First-principles data

Crystal  Symmetry  Case  Theory  Result
MgZn2Te3  Cm  -  HSE06 hybrid DFT  ρ 4.876 g/cc; mean distance to the closest neighbouring atom 2.680 Å; unit cell dimension a 7.648 Å; b-axis lattice constant 13.26 Å; unit-cell edge length c 7.663 Å; lattice parameter β (conventional cell) 109.4 degrees
SbPS  P4/nmm  on the lattice of SbPSe  HSE06+D3(BJ)  computed E_gap 0.00 eV
BaSrMgGa₂Bi₄  Cm  -  HSE06 hybrid DFT  computed E_gap 0.00 eV
BaSrScTiO₆  F4̄3m  -  HSE06 hybrid DFT  formation energy per atom -3.01 eV atom⁻¹
Mg2Sn2P3As  C2  -  r2SCAN meta-GGA  bulk modulus B0 60 GPa
intermetallic Mo₁₀CuAgAl₄  I4̄2m  -  SevenNet-0 (machine-learned potential)  elastic modulus C44 47.28 GPa; Poisson's ratio from the Hill-averaged bulk and shear moduli 0.338; longitudinal sound velocity vl (polycrystalline) 5.900 km s⁻¹; isotropic aggregate VS 2.916 km s⁻¹; Debye characteristic temperature from elastic data 391.2 K
intermetallic La₂Y₃PdPt  P1̄  -0.75% isotropic strain within the (001) plane  DFT (PBEsol)  density of states within about 0.4 eV of the Fermi energy 1.132 states/eV per atom; strain energy 0.852 meV atom⁻¹; ⟨σ∥⟩ (tension positive) -0.686 GPa
TiPt₂S₂Se₄  Cm  -  HSE06+D3  volume per atom 20.8 A^3/atom